{"compound": "S-covered Al(100) at a coverage of 18.9 S atoms/nm², starting from the clean surface", "system": "simulation cell with a 1.27 nm² cross-section parallel to the surface", "method": "r2SCAN+rVV10", "remark": "a rebuilt layer, which a real surface needn't reach; from a provisional projection", "mean ICOHP of the intact back bonds to Al before the modification (lifted surface Al bonded to 4 S of the added atoms) [eV]": -2.58, "mean ICOHP of the intact back bonds to Al after the modification (lifted surface Al bonded to 4 S of the added atoms) [eV]": -0.39}